Computed values

At the v2-sregTM level, Vac_{O}⁰ in iridium trioxide (R-3c, #167) (32 atoms per supercell) shows a mean density of states in a window of roughly ±0.4 eV centred on E_F of 0.588 states/eV per atom. At the r2SCAN+rVV10 level, Fe_{V} in B2 VRu (substitution level 1/16) (remark: doubtful: the cells may be in different spin or electronic states, so their differences needn't come from the stated change) shows a mean density of states in a window of roughly ±0.4 eV centred on E_F of 0.955 states/eV per atom, a spin polarization ratio near the Fermi energy of 50.31 % and a total magnetic moment per cell of 14.19 Bohr magnetons. According to rMS-RPBEl, Ge_{As} in TaNbCAs (P-3m1, #164) (substitution level 1/8) has a mean density of states in a window of roughly ±0.4 eV centred on E_F of 0.318 states/eV per atom. At the optB86b-vdW level, Ti₄Co₃ (P6₃/m, #176) shows a mean density of states in a window of roughly ±0.4 eV centred on E_F of 0.729 states/eV per atom. At the r2SCAN-L level, Mg₃Ag₄Al (R-3m, #166) shows a mean density of states in a window of roughly ±0.4 eV centred on E_F of 0.263 states/eV per atom. At the SCAN level, Hf₂Bi₃Sb₃ (Cm, #8) shows a mean density of states in a window of roughly ±0.4 eV centred on E_F of 0.463 states/eV per atom. According to BEEF-vdW, WInOBr₄ (P-1, #2) has a mean density of states in a window of roughly ±0.4 eV centred on E_F of 0.553 states/eV per atom. At the GAM level, Ir₃Zn₂ (R-3m, #166) shows a mean density of states in a window of roughly ±0.4 eV centred on E_F of 0.770 states/eV per atom. According to DFT-HSE06, Al_{Si} (next to 10 Mo) in WMo₉Ge₄Si₂ (P1, #1) (substitution level 1/4) has a mean density of states in a window of roughly ±0.4 eV centred on E_F of 0.433 states/eV per atom. According to DFT-PBEsol, Vac_{Cu}⁰ in copper disulfide (Pa-3, #205) (24 atoms per supercell) (remark: doubtful: the average over energy may be far from the value at the Fermi level itself, and can even change the other way) has a mean density of states in a window of roughly ±0.4 eV centred on E_F of 0.500 states/eV per atom. According to r2SCAN+SOC, Vac_{W}⁰ (site 1 of 7) in Ta₃W₁₃ (Amm2, #38) (32 atoms per supercell) has a mean density of states in a window of roughly ±0.4 eV centred on E_F of 0.451 states/eV per atom. According to DFT-PBEsol, Si_{Al}⁰ in YAlSi (I4₁md, #109) (30 atoms per supercell) has a mean density of states in a window of roughly ±0.4 eV centred on E_F of 0.313 states/eV per atom.